Simulation summary

| formula | symmetry | system | functional | remark | result | measured |
|---|---|---|---|---|---|---|
| monoclinic IGZO (InGaZnO₄) | P2/m | S_O center, cations ordered, O site, first shell of 2 Ga + 2 Zn with mean distance 1.99 Å, m_tot = 1 μB at q = +3 and 0 μB at q = +2, metastable (not lowest-energy) state at q = +3 | HSE06 | one charge is never the lowest (negative U); an unsure charge correction | transition level ε(+2/+3) measured from the VBM 0.14 eV; transition level ε(+2/+3) measured down from the CBM 2.88 eV | - |
| FeSi-type RuSi | P213 | I on Si's site | r2SCAN with HSE06 band edges | an unsure finite-size correction; spin-orbit coupling matters here, and is left out; this method missed its lab check | transition level ε(+2/+3) measured from the VBM 0.35 eV; transition level ε(+2/+3) measured down from the CBM 0.39 eV | - |
| tetragonal zirconium silicate (ZrSiO₄) | I4₁/amd | Sb_Zr center | r2SCAN with HSE06 band edges | the host's gap may be too narrow; this method missed its lab check | transition level ε(−1/+1) measured from the VBM 3.19 eV; transition level ε(−1/+1) measured down from the CBM 3.25 eV | - |
| baddeleyite-type hafnium oxide | - | Te_O center, 3-coordinate O site, mean O–Hf bond length 2.08 Å, spin-only moments 1 μB (charge +1) and 0 μB (charge 0) | HSE06 | it has rearranged away from the named sites; one charge is never the lowest (negative U) | transition level ε(0/+1) measured from the VBM 2.67 eV; transition level ε(0/+1) measured down from the CBM 3.05 eV | - |
| cristobalite-like germanium diselenide | I-42d | Cl_Se center | HSE06 | the host's gap may be too narrow; this method missed its lab check | transition level ε(−1/+1) measured from the VBM 1.39 eV; transition level ε(−1/+1) measured down from the CBM 1.09 eV | - |
| monoclinic Al₇N₈Sc | Cm | W_Al center, chemically ordered alloy, 2a site, 4 N neighbors, mean bond length 1.91 Å | DD-RSH-CAM | spin-orbit coupling matters here, and is left out; less sure for a partly filled d or f shell | transition level ε(−1/0) measured from the VBM 5.08 eV; transition level ε(−1/0) measured down from the CBM 0.94 eV; transition level ε(−2/−1) measured from the VBM 5.45 eV; transition level ε(−2/−1) measured down from the CBM 0.56 eV | - |
| an adatom of W on free-standing monolayer 2H-WS2 | - | - | r2SCAN+rVV10 + spin-orbit coupling | the same atoms are lower as another defect; such values missed their lab check | transition level ε(0/+1) measured from the VBM 0.30 eV; transition level ε(0/+1) measured down from the CBM 1.41 eV; vacuum-referenced (+1/0) charge transition level -5.42 eV; transition level ε(−1/0) measured from the VBM 1.65 eV; transition level ε(−1/0) measured down from the CBM 0.06 eV; vacuum-referenced (0/-1) charge transition level -4.08 eV | - |
| tetragonal hafnium silicate (HfSiO₄) | I4₁/amd | La_Si center | r2SCAN with HSE06 band edges | less sure for a partly filled d or f shell; an unsure finite-size correction; the host's gap may be too narrow; this method missed its lab check | transition level ε(+1/+3) measured from the VBM 0.70 eV; transition level ε(+1/+3) measured down from the CBM 6.54 eV | - |
| zinc-blende GaP | F-43m | Hf on Ga's site | r2SCAN with HSE06 band edges + a polaron self-interaction correction | spin-orbit coupling matters here, and is left out; less sure for a partly filled d or f shell; a charge may not be stable; this method missed its lab check | transition level ε(0/+1) measured from the VBM 1.49 eV; transition level ε(0/+1) measured down from the CBM 0.77 eV | - |
| 4H-silicon carbide | - | Li_C center, site 2a, first coordination shell 4 × Si, average site–Si distance 1.89 Å | HSE06 | a charge may not be stable; the host's gap may be too narrow | transition level ε(+2/+3) measured from the VBM 1.33 eV; transition level ε(+2/+3) measured down from the CBM 1.81 eV; transition level ε(+1/+2) measured from the VBM 1.45 eV; transition level ε(+1/+2) measured down from the CBM 1.69 eV; transition level ε(0/+1) measured from the VBM 2.03 eV; transition level ε(0/+1) measured down from the CBM 1.11 eV | - |
| Si_S in free-standing monolayer 2H-MoS₂ | - | - | r2SCAN+rVV10 + spin-orbit coupling | such values missed their lab check | transition level ε(+1/+2) measured from the VBM -0.69 eV; transition level ε(+1/+2) measured down from the CBM 2.42 eV; vacuum-referenced (+2/+1) charge transition level -6.82 eV; transition level ε(0/+1) measured from the VBM -0.36 eV; transition level ε(0/+1) measured down from the CBM 2.09 eV; vacuum-referenced (+1/0) charge transition level -6.49 eV | - |
| C | Fd-3m | N on C's site | DD-RSH-CAM | this method missed its lab check | transition level ε(0/+1) measured from the VBM 3.61 eV; transition level ε(0/+1) measured down from the CBM 1.95 eV; transition level ε(−1/0) measured from the VBM 4.73 eV; transition level ε(−1/0) measured down from the CBM 0.83 eV | C (diamond, Fd-3m): defect level below the conduction band 1.7 eV (for N, donor, deep level), defect level below the conduction band 1.7 eV (for N, deep donor) |
| zinc-blende GeSi | - | Mnᵢ center, alloy with ordered site occupancy, spin-only moment 5 μ_B at charge state +2, 4 μ_B at charge state +1 | DD-r2SCAN | - | transition level ε(+1/+2) measured from the VBM 0.28 eV; transition level ε(+1/+2) measured down from the CBM 0.82 eV | - |
| baddeleyite (zirconia) | - | Pb_Zr center | DD-RSH-CAM | spin-orbit coupling matters here, and is left out | transition level ε(−2/0) measured from the VBM 3.73 eV; transition level ε(−2/0) measured down from the CBM 2.56 eV | - |
| α-aluminum fluoride | - | Moᵢ center | DD-RSH-CAM | a lower state may be missing; less sure for a partly filled d or f shell; the host's gap may be too wide; this method missed its lab check | transition level ε(−1/0) measured from the VBM 11.93 eV; transition level ε(−1/0) measured down from the CBM 3.58 eV; transition level ε(−3/−1) measured from the VBM 13.78 eV; transition level ε(−3/−1) measured down from the CBM 1.74 eV | - |
| indium antimonide-I | - | Asᵢ center | DD-RSH-CAM + a hydrogenic model with r2SCAN's band mass | an unsure finite-size correction; a lower state may be missing; spin-orbit coupling matters here, and is left out; this method missed its lab check | transition level ε(0/+1) measured from the VBM 0.44 eV; transition level ε(0/+1) measured down from the CBM 0.00 eV | - |
| interstitial Sr solute atom in hydrogen-containing amorphous silicon nitride (SiN:H, 20% H) | - | most stable site in each amorphous cell, cell-averaged | HSE06 on r2SCAN geometries | not checked against measurements; the glass is a bond-switching model; the guest binds to a flaw of the glass in some cells; a charge between them is left out, as it didn't stay on the guest | transition level ε(0/+2) measured from the VBM 2.41 eV | - |
| beta-silicon nitride | P6₃/m | Pᵢ center | HSE06 | a lower state may be missing; the host's gap may be too narrow; this method missed its lab check | transition level ε(−3/−1) measured from the VBM 4.22 eV; transition level ε(−3/−1) measured down from the CBM 1.55 eV | - |
| cubic yttrium oxide | - | (V_Y + V_O) complex, lowest-energy configuration for each charge state | r²SCAN | its two charges lie on unlike sites or axes; not checked against measurements | transition level ε(−2/−1) measured from the VBM 3.57 eV; rate of change with pressure of ET − EV for the (-1/-2) level 17 meV/GPa; shift per unit pressure of the (-1/-2) trap depth measured from the conduction band edge, EC − ET 11 meV/GPa | - |
| Ru_W in free-standing monolayer 2H-WSe₂ | - | - | HSE06 | such values missed their lab check | transition level ε(+1/+2) measured from the VBM -0.20 eV; transition level ε(+1/+2) measured down from the CBM 2.28 eV; vacuum-referenced (+2/+1) charge transition level -5.68 eV; transition level ε(0/+1) measured from the VBM 0.62 eV; transition level ε(0/+1) measured down from the CBM 1.45 eV; vacuum-referenced (+1/0) charge transition level -4.85 eV | - |
| adsorbed H atom (H_ad) on free-standing monolayer 1T-HfSe₂ | - | - | dielectric-dependent range-separated hybrid r2SCAN | depends on the cell's size; the same atoms are lower as another defect; one charge is never the lowest in HSE06 (negative U); such values missed their lab check | transition level ε(−1/0) measured from the VBM 1.31 eV; transition level ε(−1/0) measured down from the CBM 0.75 eV; vacuum-referenced (0/-1) charge transition level -5.19 eV | - |
| O-adatom defect on free-standing monolayer SnS in the puckered phase | - | - | r2SCAN+rVV10 | one charge is never the lowest in HSE06 (negative U); such values missed their lab check | transition level ε(0/+1) measured from the VBM -0.09 eV; transition level ε(0/+1) measured down from the CBM 1.96 eV; vacuum-referenced (+1/0) charge transition level -5.04 eV; transition level ε(−1/0) measured from the VBM 1.63 eV; transition level ε(−1/0) measured down from the CBM 0.24 eV; vacuum-referenced (0/-1) charge transition level -3.33 eV | - |
| O interstitial in an amorphous In-Zn mixed oxide (In:Zn = 5:1 by moles of metal) | - | at the position where it settles into a peroxide moiety at charge 0, one O bridging In atoms at 2.12 and 2.19 Å, the other bridging In atoms at 2.18 and 2.42 Å | r²SCAN | a learned potential made the glass; not checked against measurements, and a related check on crystals missed; one site in one model | transition level ε(−2/0) measured from the VBM 0.75 eV | - |
| an adatom of Zr on free-standing monolayer 1T-ZrSe2 | - | - | r2SCAN+rVV10 | such values missed their lab check | transition level ε(−1/0) measured from the VBM 0.80 eV; transition level ε(−1/0) measured down from the CBM 0.04 eV; vacuum-referenced (0/-1) charge transition level -5.19 eV; transition level ε(−2/−1) measured from the VBM 1.05 eV; transition level ε(−2/−1) measured down from the CBM -0.21 eV; vacuum-referenced (-1/-2) charge transition level -4.94 eV | - |